Simulation summary

- amorphous MoO3 with 4.1 OH/nm² (model of the native oxide on Mo), reaction O-H* + MoO2Cl2 → O-MoO2Cl* + HCl at a full inhibitor layer of bis(dimethylamino)dimethylsilane (bound by SiMe2(NMe2)2 + H* → SiC4H12N* + C2H7N; 2.0 per nm²), less one molecule per cell,, 1.46 nm² supercell, gas pressure 10 Pa: transition-state theory on rev-vdW-DF2//r²SCAN+rVV10 (remark: not checked against measurements; one patch of a glass that a learned potential made; with estimated vibrations) base-10 logarithm of the per-site net rate in s⁻¹ at 250 °C, assuming no competing reactions 1.7, base-10 logarithm of the per-site net rate in s⁻¹ at 400 °C, assuming no competing reactions 1.2, base-10 logarithm of the per-site net rate in s⁻¹ at 550 °C, assuming no competing reactions 0.9
- amorphous HfO2 with 6.7 OH per nm², reaction OH* + Hhfac → hfac* + H2O (Hhfac = hexafluoroacetylacetone (enol)), 1.19 nm² cell, gas at 10 Pa: transition-state theory on ωB97M-V//r²SCAN+rVV10 (remark: r2SCAN+rVV10 missed its lab check on sticking probabilities; one patch of a glass that a learned potential made; other bonds change too) base-10 logarithm of the per-site net rate in s⁻¹ at 350 °C, assuming no competing reactions 4.1, base-10 logarithm of the per-site net rate in s⁻¹ at 450 °C, assuming no competing reactions 3.9
- bare Cu(111), reaction HfCp2Me2 → HfC11H13* + CH3* (HfCp2Me2 = bis(cyclopentadienyl)dimethylhafnium) at a full inhibitor layer of acetylacetone (enol) (bound by Hacac → C5H7O2* + ½ H2; 2.7 per nm²), less one molecule per cell,, 1.48 nm² cell, gas at 10 Pa: transition-state theory on r²SCAN+rVV10 (remark: not checked against measurements; a lower path may exist; from a constrained structure, not a true saddle; the inhibitors move aside, over an unknown barrier; the product can fall back, so it assumes a further step that takes 1 s; with estimated vibrations) base-10 logarithm of the per-site net rate in s⁻¹ at 150 °C, assuming no competing reactions -6.5, base-10 logarithm of the per-site net rate in s⁻¹ at 250 °C, assuming no competing reactions -8.0, base-10 logarithm of the per-site net rate in s⁻¹ at 350 °C, assuming no competing reactions -9.0
- bare TiN(100) slab, reaction [C6H5O]* + MoCl5 → Cl* + [C6H5O]MoCl4 at a full inhibitor layer of phenol (bound by phenol → C6H5O* + ½ H2; 5.6 per nm²), less one molecule per cell,, 1.78 nm² supercell, gas pressure 10 Pa: transition-state theory on optB88-vdW//r²SCAN+rVV10 (remark: not checked against measurements; each molecule is taken to wait as the bound ion; from a constrained structure, not a true saddle; its electronic state is in doubt; the adsorbed precursor is ionized, so this holds only at about one per cell; the top may be a constrained point on the way into the layer; with estimated vibrations) base-10 logarithm of the per-site net rate in s⁻¹ at 250 °C, assuming no competing reactions -8.6, base-10 logarithm of the per-site net rate in s⁻¹ at 400 °C, assuming no competing reactions -4.2, base-10 logarithm of the per-site net rate in s⁻¹ at 550 °C, assuming no competing reactions -3.1
- amorphous SiO2 with 4.1 OH/nm², reaction [C7H5O2]* + HfCl4 → Cl* + [C7H5O2]HfCl3 at a full inhibitor layer of benzoic acid (bound by PhCOOH + OH* → C7H5O2* + H2O; 3.4 per nm²), 1.45 nm² supercell, gas pressure 10 Pa: transition-state theory on optB88-vdW//r²SCAN+rVV10 (remark: not checked against measurements; an unconfirmed saddle; one patch of a glass that a learned potential made; the slab has a lower form; with estimated vibrations) base-10 logarithm of the per-site net rate in s⁻¹ at 150 °C, assuming no competing reactions -2.5, base-10 logarithm of the per-site net rate in s⁻¹ at 250 °C, assuming no competing reactions -2.2, base-10 logarithm of the per-site net rate in s⁻¹ at 350 °C, assuming no competing reactions -2.0
- clean (110) facet of W, reaction [C6H5N]H* + HfCp(NMe2)3 → [C6H5N]Hf(C5H5)(NMe2)2* + HNMe2 (HfCp(NMe2)3 = (cyclopentadienyl)tris(dimethylamido)hafnium) at a full inhibitor layer of aniline (bound by aniline → C6H6N* + ½ H2; 2.7 per nm²), 1.48 nm² supercell, gas pressure 10 Pa: transition-state theory on rev-vdW-DF2//r²SCAN+rVV10 (remark: not checked against measurements; with estimated vibrations) base-10 logarithm of the per-site net rate in s⁻¹ at 150 °C, assuming no competing reactions -16.9, base-10 logarithm of the per-site net rate in s⁻¹ at 250 °C, assuming no competing reactions -15.0, base-10 logarithm of the per-site net rate in s⁻¹ at 350 °C, assuming no competing reactions -13.7
- Ru(0001) with a (2×2) overlayer of 0.25 ML O in hcp hollow sites, reaction [C4H9S]* + MoO2Cl2 → Cl* + [C4H9S]MoO2Cl at a full inhibitor layer of butanethiol (bound by BuSH → C4H9S* + ½ H2; 5.7 per nm²), less one molecule per cell,, 1.76 nm² supercell, gas pressure 10 Pa: transition-state theory on r²SCAN+rVV10 (remark: not checked against measurements; from a constrained structure, not a true saddle; the reference layer relaxed to a lower form; the top may be a constrained point on the way into the layer; with estimated vibrations) base-10 logarithm of the per-site net rate in s⁻¹ at 250 °C, assuming no competing reactions -4.8, base-10 logarithm of the per-site net rate in s⁻¹ at 400 °C, assuming no competing reactions -2.5, base-10 logarithm of the per-site net rate in s⁻¹ at 550 °C, assuming no competing reactions -1.0
- clean (0001) facet of Co, reaction [C2H5O]* + HfCl4 → Cl* + [C2H5O]HfCl3 at a full inhibitor layer of ethanol (bound by EtOH → C2H5O* + ½ H2; 5.4 per nm²), 1.47 nm² supercell, gas pressure 10 Pa: transition-state theory on r²SCAN+rVV10 (remark: not checked against measurements; a lower path may exist; from a constrained structure, not a true saddle; the top may be a constrained point on the way into the layer; with estimated vibrations) base-10 logarithm of the per-site net rate in s⁻¹ at 150 °C, assuming no competing reactions -6.9, base-10 logarithm of the per-site net rate in s⁻¹ at 250 °C, assuming no competing reactions -5.7, base-10 logarithm of the per-site net rate in s⁻¹ at 350 °C, assuming no competing reactions -4.9
- β-phase Si3N4 (0001) facet with areal densities [Si-H] = 6.0 nm⁻² and [NH] = 6.0 nm⁻², reaction Si-H* + HfCp(NMe2)3 → Si-NMe2* + HfH(C5H5)(NMe2)2 (HfCp(NMe2)3 = (cyclopentadienyl)tris(dimethylamido)hafnium), 1.50 nm² supercell, gas pressure 10 Pa: transition-state theory on ωB97M-V//r²SCAN+rVV10 (remark: r2SCAN+rVV10 missed its lab check on sticking probabilities; with estimated vibrations) base-10 logarithm of the per-site net rate in s⁻¹ at 150 °C, assuming no competing reactions -14.7, base-10 logarithm of the per-site net rate in s⁻¹ at 250 °C, assuming no competing reactions -13.0, base-10 logarithm of the per-site net rate in s⁻¹ at 350 °C, assuming no competing reactions -11.8, base-10 logarithm of the per-site net rate in s⁻¹ at 450 °C, assuming no competing reactions -11.0
- clean (110) facet of Mo, reaction Al(iBu)3 → Al(iBu)2* + iBu* (Al(iBu)3 = triisobutylaluminium) at a full inhibitor layer of aniline (bound by aniline → C6H6N* + ½ H2; 2.6 per nm²), 1.54 nm² supercell, gas pressure 10 Pa: transition-state theory on rev-vdW-DF2//r²SCAN+rVV10 (remark: not checked against measurements; from a constrained structure, not a true saddle; the final products' energy is unknown; with estimated vibrations) base-10 logarithm of the per-site net rate in s⁻¹ at 150 °C, assuming no competing reactions -38.8, base-10 logarithm of the per-site net rate in s⁻¹ at 250 °C, assuming no competing reactions -32.1, base-10 logarithm of the per-site net rate in s⁻¹ at 350 °C, assuming no competing reactions -27.5